Calculated properties

Task: estimate the DFT-LDA result for MnS2 in P42/mnm, no. 136 (remark: doubtful: it includes the strain energy of another functional's geometry).
Answer: formation energy -0.57 eV/atom
In the lab, MnS2 (Pa-3) shows a formation enthalpy of -224 kJ/mol (298 K).

Task: estimate the rev-vdW-DF2 result for Sn3Ge7Si2 in Cm, no. 8.
Answer: formation energy 0.10 eV/atom

Task: estimate the MACE-MPA-0 (machine-learned potential) result for Al2GeO2 in I4/mmm, no. 139.
Answer: formation energy -1.66 eV/atom

Task: estimate the DFT (r2SCAN) result for CrPt4NiP in P4/mmm.
Answer: formation energy -0.37 eV/atom

Task: estimate the DFT-LDA result for SrSc2O4 in C2/m, no. 12 (remark: doubtful: it includes the strain energy of another functional's geometry).
Answer: formation energy -3.64 eV/atom

Q: What does DFT (PBEsol) give for In2Al4As5P in P3m1, no. 156?
A: The formation energy is -0.34 eV/atom.

Q: What does hybrid DFT (HSE06) give for SrSn2 in C2/m, no. 12 (remark: doubtful: it includes the strain energy of another functional's geometry)?
A: The formation energy is -0.53 eV/atom.

Task: estimate the MS-PBEl result for LuMn2Sn2 in I4/mmm, no. 139 (remark: not the ground state; doubtful: it includes the strain energy of another functional's geometry).
Answer: formation energy -0.14 eV/atom

Task: estimate the DFT (PBEsol) result for NiCdC6N6 in Fm-3m, no. 225.
Answer: formation energy 0.49 eV/atom

Q: What does DFT-LDA give for Cd4SeSPo2 in Ama2, no. 40 (remark: doubtful: it includes the strain energy of another functional's geometry)?
A: The formation energy is -0.35 eV/atom.

Q: What does optB88-vdW give for Cu2NiMoO6 in R3, no. 146 (remark: doubtful)?
A: The formation energy is -1.30 eV/atom.

Task: estimate the vdW-DF3-opt2 result for Ca2Ir4ZnSi3 in P-4m2, no. 115 (remark: doubtful: it includes the strain energy of another functional's geometry).
Answer: formation energy -0.80 eV/atom

Q: What does DFT (r2SCAN) give for Rb2NbBr6 in Fm-3m?
A: The formation energy is -1.63 eV/atom.

Task: estimate the hybrid DFT (HSE06) result for BaZrSn2O7 in C2, no. 5.
Answer: formation energy -2.35 eV/atom

Task: estimate the PET-OMAD-S (machine-learned potential) result for WSi4C5 in R3m, no. 160.
Answer: formation energy -0.03 eV/atom

Q: What does HSE06+D3(BJ) give for Hf5SSe5Te4 in P3m1, no. 156 (remark: doubtful: it includes the strain energy of another functional's geometry)?
A: The formation energy is -1.32 eV/atom.